{"compound": "CaMg5La4", "space_group": "P2/m", "method": "DFT (PBEsol)", "remark": "doubtful: the cell and its end members may not have kept one structure", "Ca3La2–Mg3La2 mixing energy (R-3m endmembers as reference) [meV atom⁻¹]": -11.03}
{"compound": "monoclinic Ca3Mg3La4", "space_group": "P2/m", "method": "DFT (PBEsol)", "remark": "doubtful: the cell and its end members may not have kept one structure", "Ca3La2–Mg3La2 mixing energy (R-3m endmembers as reference) [meV atom⁻¹]": -54.13}